r2SCAN+rVV10 predicts that Ge5Te4Se [I4/mmm] has an E_form of -0.03 eV/atom.
r²SCAN predicts that ZrPbO3 [Amm2] (remark: has imaginary modes; without LO-TO splitting) has a highest optical phonon frequency at Γ of 556 cm^-1.
r2SCAN+U predicts that Ni3Mo2O8(TeO3) [C2/m] has an E_form of -1.60 eV/atom.
r²SCAN gives ZrTi2O6 [P1] (remark: signs depend on the cell's orientation) a piezoelectric strain tensor component d21 of -0.1 pC/N, a piezoelectric strain tensor component d22 of 0.2 pC/N, a piezoelectric strain tensor component d23 of -0.1 pC/N, a piezoelectric strain tensor component d24 of 1.2 pC/N, a piezoelectric strain tensor component d25 of 3.0 pC/N and a piezoelectric strain tensor component d26 of -3.7 pC/N.
r²SCAN predicts that KHC3O2 [P21/c] (remark: without LO-TO splitting) has a highest optical phonon frequency at Γ of 3120 cm^-1.
r2SCAN+rVV10 and r2SCAN predicts that Zn2CdTe3 [Cc] has a largest longitudinal component of the piezoelectric stress tensor in any direction of 0.01 C m⁻², a highest longitudinal piezoelectric charge constant d of 0.2 pC/N, a largest shear piezoelectric strain coefficient of 0.5 pC/N, a magnitude of the piezoelectric charge constant under hydrostatic pressure of 0.1 pC/N, a piezoelectric voltage constant g33 maximized over crystal orientation of 2.6 mV m/N and a largest squared electromechanical coupling coefficient for thickness vibration of 0.0 %.
r²SCAN predicts that Al3KRb2F12 [R-3m] (remark: has imaginary modes) has a most negative phonon frequency of -28 cm^-1, a maximum phonon frequency of 803 cm^-1 and a highest longitudinal-optic mode frequency at the Brillouin zone centre of 803 cm^-1.
r²SCAN gives Y3RbF10 [Fm-3m] a Rb phonon band center of 88 cm^-1, an Y phonon band center of 205 cm^-1 and a F phonon band center of 281 cm^-1.
r2SCAN+rVV10 gives BiAuO2 [P21/m] an E_hull of 70 meV/atom, an atomization energy per atom of 3.86 eV/atom, a mass density of 10.63 g/cm3 and a formation enthalpy with spin-orbit coupling of -0.726 eV/atom.
r²SCAN predicts that Ag2SrGe2 [I4/mmm] has an average linear thermal expansion coefficient at room temperature of 18.3 ppm/K, an αL (full QHA, 300 K) of 21.0 ppm/K, an electronic part of the thermal expansion of 0.1 ppm/K, a mean Gruneisen coefficient γ(300 K) of 1.96, a (∂P/∂T)_V at room temperature of 3.7 MPa/K and a ZPE-induced relative change in equilibrium volume of 0.47 % of volume.
r2SCAN+U and HSE06 predicts that VPdO4 [I41md] has a max. thickness-shear k² of 0.3 %, a largest effective transverse piezoelectric coefficient of a clamped film of 0.53 C m⁻² and a max. energy harvesting FoM of 1.7 GPa.
r2SCAN + SOC gives conduction electrons in SnCu4P10 [R3m] (remark: The undoped crystal's own electrons and holes change the coefficient by 10 μV/K or more up to 10¹⁹ per cm³ at 900 K, and the second set's often at heavier doping and lower temperature too. Those values hang on the gap, and on giving electrons and holes the same relaxation time. r2SCAN usually makes a gap too narrow. HSE06 gives these bands a gap of 1.04 eV) a thermoelectric power at 600 K and a carrier density of 1e+18 cm⁻³ of -482 μV K⁻¹, a thermoelectric power at 600 K and a carrier density of 1e+19 cm⁻³ of -304 μV K⁻¹, a thermoelectric power at 600 K and a carrier density of 1e+20 cm⁻³ of -164 μV K⁻¹ and a thermoelectric power at 600 K and a carrier density of 1e+21 cm⁻³ of -68 μV K⁻¹.
r2SCAN+rVV10 predicts that AuRbTe [Pmma] has a root-mean-square displacement of Rb along one axis at 0 K of 0.057 Å, a root-mean-square displacement of Au along one axis at 0 K of 0.042 Å and a root-mean-square displacement of Te along one axis at 0 K of 0.045 Å.
HSE gives TiTb2O5 [Pnma] an ε∞ of 3.88, a refractive index (RI) of 1.97, a birefringence of 0.020, a below-gap reflectance of 0.107 and a clamped-ion polarisability of 12.7 Å³ per formula unit.
r2SCAN + SOC gives holes in Bi2Ni2HfMg [I-42d] (remark: The undoped crystal's own electrons and holes change the coefficient by 10 μV/K or more up to 10¹⁸ per cm³ at 300 K, up to 10¹⁹ at 600 K and up to 10²⁰ at 900 K, and the second set's often at heavier doping and lower temperature too. Those values hang on the gap, and on giving electrons and holes the same relaxation time. HSE06 gives these bands a gap of 0.26 eV) a thermoelectric power at 600 K and a carrier density of 1e+18 cm⁻³ of 48 μV K⁻¹, a thermoelectric power at 600 K and a carrier density of 1e+19 cm⁻³ of 140 μV K⁻¹, a thermoelectric power at 600 K and a carrier density of 1e+20 cm⁻³ of 146 μV K⁻¹ and a thermoelectric power at 600 K and a carrier density of 1e+21 cm⁻³ of 70 μV K⁻¹.
r2SCAN+rVV10 predicts that CsHBrCl [Ima2] has a Br rms displacement from equilibrium along a, ⟨u_a²⟩^(1/2), at 298 K of 0.238 Å, a b-axis RMS displacement of Br at 298 K of 0.201 Å, a u_rms,∥c(Br, 298 K) of 0.208 Å, a Cl rms displacement from equilibrium along a, ⟨u_a²⟩^(1/2), at 298 K of 0.258 Å, a b-axis RMS displacement of Cl at 298 K of 0.207 Å and a u_rms,∥c(Cl, 298 K) of 0.222 Å.